r²SCAN + T-matrix and Boltzmann transport run on 4H-carborundum, Ag_C defect, 4H, hexagonal carbon site, +3 charge state, electron-phonon scattering neglected, isotropic average (remark: this method missed its lab check on dopants that give free carriers; the defect's scattering is probably a little low) finished: 300 K lattice thermal conductivity at a defect density of 1E17 cm-3 = 425 W/m-K, k_L (300 K, defect conc. 1e18 cm⁻³) = 405 W/m-K, lattice thermal conductivity at 300 K for a defect concentration of 1 × 10¹⁹ cm⁻³ = 329 W/m-K, κ_L at 300 K with 1 × 10²⁰ defects/cm³ = 148 W/m-K
PBEsol (partly with r²SCAN force constants) + T-matrix and Boltzmann transport run on AlN (aluminium nitride), P_Al defect, direction-averaged value for charge-neutral defects (remark: the same calculation in r2SCAN missed its lab check) finished: 300 K lattice thermal conductivity at a defect density of 1E17 cm-3 = 311 W/m-K, k_L (300 K, defect conc. 1e18 cm⁻³) = 300 W/m-K, lattice thermal conductivity at 300 K for a defect concentration of 1 × 10¹⁹ cm⁻³ = 245 W/m-K, κ_L at 300 K with 1 × 10²⁰ defects/cm³ = 123 W/m-K, phonon heat conductivity for 1 × 10²¹ defects per cubic centimeter at 300 K = 41.6 W/m-K
r²SCAN + T-matrix and Boltzmann transport run on GaN (gallium mononitride), Si_Ga defect, q = +1, n_def = 1 × 10²⁰ cm⁻³, no scattering by free carriers (remark: this method missed its lab check on dopants that give free carriers; the defect's scattering is probably a little low) finished: phonon thermal conductivity normal to the c-axis at 300 K = 163 W/m-K, phonon thermal conductivity parallel to the c-axis at T = 300 K = 158 W/m-K
PBEsol (partly with r²SCAN force constants) + T-matrix and Boltzmann transport run on β-gallium sesquioxide (C2/m), Be_Ga defect, -1 charge state, tetrahedrally coordinated Ga site, defect density 1×10^20 cm^-3, without phonon-carrier scattering, cell with b < c < a (remark: the same calculation in r2SCAN missed its lab check on dopants that give free carriers; the defect's scattering is probably a little low; the change in the bonds probably reaches beyond the atoms calculated) finished: lattice thermal conductivity along the a axis at 300 K = 12.0 W/m-K, κ_ph (∥ b, T = 300 K) = 19.4 W/m-K, lattice thermal conductivity perpendicular to the ab plane at 300 K = 15.7 W/m-K
PBEsol (partly with r²SCAN force constants) + T-matrix and Boltzmann transport run on c-boron monophosphide, C_B defect, defects of charge +1, ignoring scattering from mobile carriers (remark: the same calculation in r2SCAN missed its lab check on dopants that give free carriers) finished: 300 K lattice thermal conductivity at a defect density of 1E17 cm-3 = 495 W/m-K, k_L (300 K, defect conc. 1e18 cm⁻³) = 495 W/m-K, lattice thermal conductivity at 300 K for a defect concentration of 1 × 10¹⁹ cm⁻³ = 492 W/m-K, κ_L at 300 K with 1 × 10²⁰ defects/cm³ = 466 W/m-K, phonon heat conductivity for 1 × 10²¹ defects per cubic centimeter at 300 K = 340 W/m-K
PBEsol (partly with r²SCAN force constants) + T-matrix and Boltzmann transport run on zinc-blende GaAs (F-43m), Zn on Ga's site, charge -1, no free-carrier scattering (remark: the same calculation in r2SCAN missed its lab check on dopants that give free carriers; the defect's scattering is probably a little low; the change in the bonds probably reaches beyond the atoms calculated) finished: 300 K lattice thermal conductivity at a defect density of 1E17 cm-3 = 35.9 W/m-K, k_L (300 K, defect conc. 1e18 cm⁻³) = 35.9 W/m-K, lattice thermal conductivity at 300 K for a defect concentration of 1 × 10¹⁹ cm⁻³ = 35.6 W/m-K, κ_L at 300 K with 1 × 10²⁰ defects/cm³ = 33.2 W/m-K, phonon heat conductivity for 1 × 10²¹ defects per cubic centimeter at 300 K = 23.7 W/m-K
PBEsol (partly with r²SCAN force constants) + T-matrix and Boltzmann transport run on α-aluminum(III) oxide (R-3c), Ge_Al defect, charge state -1, free-carrier scattering neglected, defect concentration 1 × 10²⁰ cm⁻³, directionally averaged (remark: the same calculation in r2SCAN missed its lab check on dopants that give free carriers; the defect's scattering is probably a little low) finished: lattice thermal conductivity at 300 K with defect scattering from force-constant changes only = 29.7 W/m-K
PBEsol (partly with r²SCAN force constants) + T-matrix and Boltzmann transport run on zinc blende boron monoarsenide, Sn_As defect, defects of charge -1, ignoring scattering from mobile carriers (remark: the same calculation in r2SCAN missed its lab check on dopants that give free carriers) finished: 300 K lattice thermal conductivity at a defect density of 1E17 cm-3 = 1240 W/m-K, k_L (300 K, defect conc. 1e18 cm⁻³) = 1120 W/m-K, lattice thermal conductivity at 300 K for a defect concentration of 1 × 10¹⁹ cm⁻³ = 622 W/m-K, κ_L at 300 K with 1 × 10²⁰ defects/cm³ = 192 W/m-K, phonon heat conductivity for 1 × 10²¹ defects per cubic centimeter at 300 K = 72.8 W/m-K